Calculated properties

Calculations on H_i in TiMg4N4 (P-1, triclinic) with DD-RSH-CAM yield a (-1/+1) defect level above the top of the valence band of 2.52 eV and a (-1/+1) defect level below the bottom of the conduction band of 0.73 eV. Calculations on Al on Zn's site in CdZn4Te4Se (Imm2) (site 4d at 0 0.4 0.03) with DFT-HSE06 yield a (0/+1) defect level above the top of the valence band of 2.01 eV and a (0/+1) defect level below the bottom of the conduction band of 0.02 eV.